Calculated properties

r2SCAN gives Na5SrGeSb5(PO4)12 in P2/m, No. 10 a ρ of 3.68 g/cm^3 and a cohesion energy of 4.98 eV/atom. r2SCAN gives Mg2InAlO5 in R3m a ρ of 4.41 g/cm^3 and a cohesion energy of 5.35 eV/atom. r²SCAN+rVV10 predicts that Pb2Sc5Zr2N6 in P6_3/mmc, No. 194 has a ρ of 7.03 g/cm^3, an energy above the convex hull of competing phases of 55 meV per atom and a cohesion energy of 6.33 eV/atom. r2SCAN predicts that Ba3Lu2O5Cl2 in I4/mmm, No. 139 has a ρ of 6.46 g/cm^3, an energy above the convex hull of competing phases of -10 meV per atom and a cohesion energy of 5.98 eV/atom. r²SCAN+rVV10 predicts that MgGa2Te2Se2 in P-3m1, No. 164 has a ρ of 4.96 g/cm^3 and a cohesion energy of 3.40 eV/atom. r²SCAN+D4 gives AlTe3 in P-3m1, No. 164 a ρ of 5.20 g/cm^3 and an energy above the convex hull of competing phases of 143 meV per atom. r²SCANh gives Ag48HgS23 in Amm2, No. 38 a ρ of 6.78 g/cm^3 and an energy above the convex hull of competing phases of 22 meV per atom. r²SCAN+rVV10 predicts that PbSn3Nb4O12F4 in P2/c has a ρ of 6.11 g/cm^3, an energy above the convex hull of competing phases of 12 meV per atom and a cohesion energy of 5.86 eV/atom. r2SCAN predicts that Ag2BeGeSe4 in I-4, No. 82 has a ρ of 5.53 g/cm^3, an energy above the convex hull of competing phases of 7 meV per atom and a cohesion energy of 3.35 eV/atom. r²SCAN+U+rVV10 gives Ti(OH)4 in Fdd2, No. 43 a ρ of 2.94 g/cm^3 and an energy above the convex hull of competing phases of 82 meV per atom. r²SCAN+U+rVV10 gives Ca7AgW8O32 in P-4 a ρ of 6.45 g/cm^3 and an energy above the convex hull of competing phases of 22 meV per atom. r²SCAN+rVV10 gives Ba2AgInTe3 in Cmce a ρ of 5.66 g/cm^3, an energy above the convex hull of competing phases of 131 meV per atom and a cohesion energy of 3.73 eV/atom. r²SCAN+rVV10 gives NaCaSnON in P63mc a ρ of 4.37 g/cm^3 and a cohesion energy of 4.28 eV/atom. r2SCAN predicts that RaSmCdPSe2 in Cmcm has a ρ of 6.48 g/cm^3 and an energy above the convex hull of competing phases of 16 meV per atom. r2SCAN gives TaW4Sn in I4/mmm, No. 139 a ρ of 16.13 g/cm^3, a cohesion energy of 7.16 eV/atom and a Fermi-level density of states of 0.373 per eV per atom. r2SCAN gives ScMgPt2 in Fm-3m, No. 225 a ρ of 11.45 g/cm^3, an energy above the convex hull of competing phases of 13 meV per atom, a cohesion energy of 5.40 eV/atom and a Fermi-level density of states of 0.48 per eV per atom. r²SCAN+rVV10 gives Ag2Nb3O7F3 in Cc, No. 9 a ρ of 5.48 g/cm^3, an energy above the convex hull of competing phases of 16 meV per atom and a cohesion energy of 5.79 eV/atom. r2SCAN predicts that Li4Zn5Ga2SiAs8 in P-42m has a ρ of 4.84 g/cm^3, an energy above the convex hull of competing phases of 41 meV per atom and a cohesion energy of 2.83 eV/atom. r²SCAN+rVV10 gives Li4AgI5 in Pna2_1, No. 33 a ρ of 3.94 g/cm^3, an energy above the convex hull of competing phases of 6 meV per atom and a cohesion energy of 2.83 eV/atom. r²SCAN+rVV10 gives Li2GeI4 in R-3m a ρ of 4.22 g/cm^3, an energy above the convex hull of competing phases of 32 meV per atom and a cohesion energy of 2.75 eV/atom. r²SCAN+rVV10 predicts that Rh3Bi2 in C2/m (no spin) has a ρ of 11.96 g/cm^3, a cohesion energy of 4.16 eV/atom and a Fermi-level density of states of 1.182 per eV per atom. r2SCAN predicts that TmV17B36 in Pmmm has a ρ of 5.50 g/cm^3, an energy above the convex hull of competing phases of 17 meV per atom and a Fermi-level density of states of 0.39 per eV per atom. r²SCAN+rVV10 gives KTiTe2 in R-3m a ρ of 4.78 g/cm^3 and a cohesion energy of 3.74 eV/atom. r2SCAN predicts that Y2IrSi in Amm2, No. 38 has a ρ of 7.52 g/cm^3, an energy above the convex hull of competing phases of 44 meV per atom, a cohesion energy of 5.94 eV/atom and a Fermi-level density of states of 0.57 per eV per atom.